Calculated properties

crystal  space group  case  method  remark  ΔE_f [eV]
NaSr3RuO6  No. 167  neutral Na monovacancy (V_Na), 44-atom cell, from the pure elements  MACE-MPA-0 (machine-learned potential)  not the ground state  2.24